First-principles data

## Sc6Ni5 (space group Immm)
r2SCAN results
plasma frequency: 3.40 eV
rms Fermi velocity: 3.31 ×10⁵ m/s
resistivity times mean free path: 15.5 ×10⁻¹⁶ Ω m²
lowest plasma frequency: 2.39 eV
highest plasma frequency: 4.24 eV
resistivity times mean free path along best axis: 10.7 ×10⁻¹⁶ Ω m²

## rhombohedral La2YCu2Ga2 (space group R-3m)
r2SCAN results
plasma frequency: 3.34 eV
rms Fermi velocity: 4.05 ×10⁵ m/s
resistivity times mean free path: 19.1 ×10⁻¹⁶ Ω m²
lowest plasma frequency: 3.26 eV
highest plasma frequency: 3.50 eV
resistivity times mean free path along best axis: 18.2 ×10⁻¹⁶ Ω m²

## Hf3NiAu2Al3 (space group P-62m)
r2SCAN results
plasma frequency: 2.62 eV
rms Fermi velocity: 3.70 ×10⁵ m/s
resistivity times mean free path: 28.4 ×10⁻¹⁶ Ω m²
lowest plasma frequency: 1.99 eV
highest plasma frequency: 3.57 eV
resistivity times mean free path along best axis: 16.2 ×10⁻¹⁶ Ω m²

## tetragonal Pd6Au2Ga (space group P4_2/mnm)
r2SCAN results
plasma frequency: 4.28 eV
rms Fermi velocity: 4.81 ×10⁵ m/s
resistivity times mean free path: 15.4 ×10⁻¹⁶ Ω m²
lowest plasma frequency: 3.54 eV
highest plasma frequency: 4.60 eV
resistivity times mean free path along best axis: 13.9 ×10⁻¹⁶ Ω m²

## Ba2Au3Zn5 (space group Ibam)
r2SCAN results
plasma frequency: 3.76 eV
rms Fermi velocity: 5.02 ×10⁵ m/s
resistivity times mean free path: 20.2 ×10⁻¹⁶ Ω m²
lowest plasma frequency: 3.24 eV
highest plasma frequency: 4.22 eV
resistivity times mean free path along best axis: 16.0 ×10⁻¹⁶ Ω m²

## trigonal Sc2Ir3Ga (space group P-3m1)
r2SCAN results
plasma frequency: 1.12 eV
rms Fermi velocity: 4.37 ×10⁵ m/s
resistivity times mean free path: 185 ×10⁻¹⁶ Ω m²
lowest plasma frequency: 1.07 eV
highest plasma frequency: 1.14 eV
resistivity times mean free path along best axis: 183 ×10⁻¹⁶ Ω m²

## monoclinic Ba2Ca3Ga2 (space group C2/m)
r2SCAN results
plasma frequency: 0.83 eV
rms Fermi velocity: 2.14 ×10⁵ m/s
resistivity times mean free path: 172 ×10⁻¹⁶ Ω m²
lowest plasma frequency: 0.65 eV
highest plasma frequency: 1.01 eV
resistivity times mean free path along best axis: 136 ×10⁻¹⁶ Ω m²

## triclinic NiRh2Cu6 (space group P-1)
r2SCAN results
plasma frequency: 3.57 eV
rms Fermi velocity: 3.23 ×10⁵ m/s
resistivity times mean free path: 14.2 ×10⁻¹⁶ Ω m²
lowest plasma frequency: 2.64 eV
highest plasma frequency: 4.28 eV
resistivity times mean free path along best axis: 10.4 ×10⁻¹⁶ Ω m²

## triclinic Zn4In2Ga5 (space group P-1)
r2SCAN results
plasma frequency: 6.83 eV
rms Fermi velocity: 10.2 ×10⁵ m/s
resistivity times mean free path: 11.5 ×10⁻¹⁶ Ω m²
lowest plasma frequency: 5.79 eV
highest plasma frequency: 7.99 eV
resistivity times mean free path along best axis: 8.92 ×10⁻¹⁶ Ω m²

## monoclinic PdAu3Ga3 (space group C2/m)
r2SCAN results
plasma frequency: 4.12 eV
rms Fermi velocity: 6.97 ×10⁵ m/s
resistivity times mean free path: 21.9 ×10⁻¹⁶ Ω m²
lowest plasma frequency: 3.81 eV
highest plasma frequency: 4.60 eV
resistivity times mean free path along best axis: 18.6 ×10⁻¹⁶ Ω m²

## tetragonal MgNiCu4Zn2 (space group P4/mmm)
r2SCAN results
plasma frequency: 7.16 eV
rms Fermi velocity: 8.08 ×10⁵ m/s
resistivity times mean free path: 7.98 ×10⁻¹⁶ Ω m²
lowest plasma frequency: 6.70 eV
highest plasma frequency: 7.38 eV
resistivity times mean free path along best axis: 7.67 ×10⁻¹⁶ Ω m²

## monoclinic SrMnAl11 (space group C2/m)
r2SCAN results
plasma frequency: 4.39 eV
rms Fermi velocity: 5.89 ×10⁵ m/s
resistivity times mean free path: 16.3 ×10⁻¹⁶ Ω m²
lowest plasma frequency: 2.74 eV
highest plasma frequency: 5.06 eV
resistivity times mean free path along best axis: 12.6 ×10⁻¹⁶ Ω m²

## rhombohedral LaRh3 (space group R-3m)
r2SCAN results
plasma frequency: 3.64 eV
rms Fermi velocity: 3.05 ×10⁵ m/s
resistivity times mean free path: 12.2 ×10⁻¹⁶ Ω m²
lowest plasma frequency: 3.17 eV
highest plasma frequency: 3.85 eV
resistivity times mean free path along best axis: 11.4 ×10⁻¹⁶ Ω m²

## orthorhombic Zr3NiO (space group Cmcm)
r2SCAN results
plasma frequency: 3.29 eV
rms Fermi velocity: 3.28 ×10⁵ m/s
resistivity times mean free path: 16.0 ×10⁻¹⁶ Ω m²
lowest plasma frequency: 2.81 eV
highest plasma frequency: 3.90 eV
resistivity times mean free path along best axis: 12.4 ×10⁻¹⁶ Ω m²

## hexagonal Zr5GeSb3 (space group P6_3/mcm)
r2SCAN results
plasma frequency: 2.74 eV
rms Fermi velocity: 3.58 ×10⁵ m/s
resistivity times mean free path: 25.8 ×10⁻¹⁶ Ω m²
lowest plasma frequency: 2.44 eV
highest plasma frequency: 3.27 eV
resistivity times mean free path along best axis: 18.5 ×10⁻¹⁶ Ω m²

## monoclinic Sc5Ir2 (space group C2/c)
r2SCAN results
plasma frequency: 1.61 eV
rms Fermi velocity: 1.55 ×10⁵ m/s
resistivity times mean free path: 32.5 ×10⁻¹⁶ Ω m²
lowest plasma frequency: 1.15 eV
highest plasma frequency: 1.85 eV
resistivity times mean free path along best axis: 23.3 ×10⁻¹⁶ Ω m²